{"compound": "Ti", "space_group": "P63/mmc", "system": "La migration by the vacancy mechanism, on Ti's site, paired with a vacancy of Ti", "method": "DFT (r2SCAN)", "magnetic moment of La (in the lowest state) [μB]": 0.06, "relaxation volume (in the lowest state) [Å³]": 3.6, "shortest La-Ti distance (in the lowest state) [Å]": 2.75}